First-principles data

When MgCd4Te3S2 (Cm) is calculated with r2SCAN+D3(BJ), the conduction-band effective mass is 0.14 m0.
When orthorhombic tridymite (silica) (C2221) (+1% biaxial strain parallel to (001)) is calculated with non-SCC DFTB (tight binding), the strain energy E_s is 0.652 meV/atom and the half-trace of the in-plane stress tensor (compression negative) is 0.753 GPa.
When NaCl-type barium oxide is calculated with WC, the V/N is 20.7 Å^3/atom.
When SrPdAs (I41md) is calculated with MACE-MPA-0 (machine-learned potential), the V/N is 24.1 Å^3/atom.
We ran AM05 on dihafnium sulfide (Hf2S) (P63/mmc) (+2.4% uniaxial deformation along [11-20]) and found that its electronic density of states near the Fermi level (within about 0.2 eV) is 0.432 states/eV per atom, its strain energy E_s is 4.733 meV/atom and its tension-positive uniaxial stress is 3.548 GPa.
We ran DFT-LDA on AgGeSb (P63mc) (remark: doubtful) and found that its electronic density of states near the Fermi level (within about 0.2 eV) is 0.459 states/eV per atom.
When cubic perovskite CsHgF3 (-3.6% biaxial strain parallel to (111)) is calculated with HSE06@PBE, the calculated band gap is 2.52 eV.
When IrPdCuGa (F-43m) (pressure: 10 GPa) is calculated with DFT (PBEsol), the electronic density of states near the Fermi level (within about 0.2 eV) is 0.337 states/eV per atom and the mean Fermi speed is 5.810 10⁵ m/s.
When KLiCdS2 (P3m1) is calculated with PET-MAD-S 1.6 (machine-learned potential), the K_0 is 37 GPa.
When ZnPbPAs (R3m) is calculated with rSCAN, the V/N is 25.3 Å^3/atom.
We ran r2SCAN meta-GGA on ilmenite-type zinc metatitanate (R-3) (+0.75% uniaxial deformation along [0001]) (remark: without LO-TO splitting) and found that its highest optical phonon frequency at Γ is 704 1/cm.
When CuNb2Sb3 (P-4m2) (+1.5% uniaxial deformation along [001]) is calculated with r2SCAN meta-GGA, the calculated band gap is 0.00 eV.
We ran HSE06 hybrid DFT on Sr2HfTe4 (Pbam) and found that its calculated band gap is 1.07 eV.
We ran PBEsol+SOC on CrIr3 (R-3m) and found that its magnetic moment is 0.28 μB/atom.
When HfZr4MoN6 (P3m1) is calculated with DFT (PBEsol), the ρ(300 K) is 128.8 μΩ cm.
When titanium orthosilicate (TiSiO4) (I41/a) is calculated with r2SCAN+D3(BJ), the static dielectric constant κ is 20.8. Experiment gives Ti0.5Si0.5O2 (alloy) a static permittivity of 23 (sol-gel film calcined at 600 C, 0.5 kHz to 13 MHz, approximate).
When LaLuScCu3 (I4/mmm) is calculated with HSE06 hybrid DFT, the electronic density of states near the Fermi level (within about 0.4 eV) is 0.632 states/eV per atom.
When C (Fd-3m) (-0.5% uniaxial strain along [110]) is calculated with PET-OMat-S (machine-learned potential), the orientation-averaged phonon thermal conductivity at 300 K is 2243 W/mK and the mean κ_lat of the monoisotopic crystal at T = 300 K is 3179 W/mK. When unstrained C (diamond, Fd-3m) is measured, the thermal conductivity is 2000 W/(m K) (type I).
We ran SOGGA on Sr3MgN (Pm-3m) and found that its formation energy is -0.32 eV atom⁻¹.
We ran r2SCAN meta-GGA on In5AlP4As2 (P3m1) (+0.8% biaxial strain in the (0001) plane) (remark: without LO-TO splitting) and found that its highest optical phonon frequency at Γ is 425 1/cm.
When TiTaCd2 (P4/mmm) is calculated with r2SCAN+rVV10, the electronic density of states near the Fermi level (within about 0.2 eV) is 0.631 states/eV per atom, the mean Fermi speed is 4.798 10⁵ m/s, the spin polarization near E_F is 1.28 % and the maximum site-projected spin moment is 1.095 Bohr magnetons.
We ran PET-OMAD-S (machine-learned potential) on ScHfAuZn (P4mm) and found that its stiffness matrix element C44 is 65.28 GPa, its ν (Hill average) is 0.342, its polycrystalline longitudinal sound velocity is 3.801 km/s, its v_t (polycrystal) is 1.865 km/s and its Debye temperature Θ_D from the average sound velocity is 237.0 K.
When Mg3ZnO4 (Cmmm) (+2.4% biaxial strain in the (001) plane) is calculated with SCAN0, the calculated lowest direct band-gap energy E_dir is 6.224 eV.
When LaNi2PC (Cmcm) is calculated with PET-MAD-S 1.6 (machine-learned potential), the frequency of the lowest Γ-point optical mode (negative values denote imaginary frequencies) is 102.9 1/cm.